Sc6Ru4FeCo (Pmma), 2 + 2 superlattice | HSE06 | net magnetization 0.23 μB/atom
Sr2Pd2Ga (#43) | r2SCAN+D3(BJ) | electronic density of states near the Fermi level (within about 0.4 eV) 0.472 states/eV per atom